{"formula": "orthorhombic (Pca2_1) Hf0.5Zr0.5O2(001) ferroelectric capacitor with N-terminated TiN(111) electrodes at zero bias", "case": "film: 8 cation layers of ordered alloy, electrodes: rock-salt TiN strained to film, model: abrupt and single-domain, P reference: cubic fluorite, top interface: 1/2 H added per outermost cation, P direction: toward top", "xc": "r²SCAN+rVV10", "remark": "not checked against measurements; an electrode reconstructed; an electrode reconstructed in the reference capacitor; includes any change in the interface's reconstruction", "hydrogenation energy of the interface relative to the stoichiometric one, referenced to H2 at 0 K, uncorrected [eV per H added]": -0.49}
{"formula": "a shorted capacitor of polar (Pca21) ZrO2 (001) between Ti-ended TiN(111) electrodes", "case": "8 cation planes thick, rock-salt TiN strained to fit the film, abrupt single-domain model, polarization counted from cubic fluorite, with 1/2 H added for each outermost cation at its top interface, polarized away from the top interface", "xc": "RPBE on r²SCAN+rVV10 geometries", "remark": "not checked against measurements; includes any change in the interface's reconstruction", "hydrogenation energy of the interface relative to the stoichiometric one, referenced to H2 at 0 K, uncorrected [eV per H added]": -0.44}